TASK gives a (110) film of RaTe (about 13 Å thick) a conduction band minimum below the vacuum level of 0.93 eV.

HSE06 hybrid DFT gives the (101) facet of tetragonal La2Y4Sn3O2 in I4/mmm (d_slab = 9.1 Å) a conduction band minimum below the vacuum level of 2.58 eV.

HSE12 gives a neutral Hf vacancy (site 2 of 4) in a sheet of Hf4S7Se (cell size N_atoms = 36) (remark: doubtful) a conduction band minimum below the vacuum level of 6.66 eV.

r2SCAN meta-GGA gives the (110) facet of monoclinic In2SnBr2I2 in C2/m (d_slab = 12.4 Å) a conduction band minimum below the vacuum level of 3.67 eV.

EV93 predicts that a two-dimensional structure of monoclinic Mo2Se3Te in P2/m (3 monolayers) (remark: doubtful) has a conduction band minimum below the vacuum level of 3.72 eV.

HSE06 hybrid DFT predicts that the (100) facet of orthorhombic In3NP2 in Imm2 (d_slab = 7.9 Å) has a conduction band minimum below the vacuum level of 4.07 eV.

r2SCAN meta-GGA gives the (001) surface of pyrite-type PbO2 in Pa-3 (10.8 Å film) a conduction band minimum below the vacuum level of 7.53 eV.

SCAN+rVV10 gives the (010) facet of orthorhombic Ga5PAs3Sb in Imm2 (d_slab = 8.1 Å) a conduction band minimum below the vacuum level of 4.00 eV.

MS1 predicts that the (110) facet of monoclinic K2PdF4 in C2/m (d_slab = 5.0 Å) has a conduction band minimum below the vacuum level of 1.76 eV.

HSE06 hybrid DFT gives the (100) facet of tetragonal Sr4Bi2O in I4mm (d_slab = 5.0 Å) a conduction band minimum below the vacuum level of 1.74 eV.

GGA-PBEsol predicts that the (11-20) facet of rhombohedral AlBN2 in R3m (d_slab = 8.5 Å) has a conduction band minimum below the vacuum level of 2.66 eV.

GGA-PBEsol predicts that the (101) surface of Cs2TeCl4I2 in I4/mmm (18.8 Å film) has a conduction band minimum below the vacuum level of 3.88 eV.

rev-vdW-DF2 gives the (100) facet of monoclinic Pd2SeS3 in P21 (d_slab = 17.3 Å) a conduction band minimum below the vacuum level of 4.75 eV.

r2SCAN+D4 gives the (11-20) facet of rhombohedral CdAlSbSe in R3m (d_slab = 6.5 Å) a conduction band minimum below the vacuum level of 4.20 eV.

HSE06 hybrid DFT predicts that the (110) surface of HgZnO2 in I-42d (5.3 Å film) has a conduction band minimum below the vacuum level of 4.13 eV.

HSE06+D3(BJ) gives a two-dimensional structure of monoclinic Hf3TiS3Se5 in Pm (1L) a conduction band minimum below the vacuum level of 5.13 eV.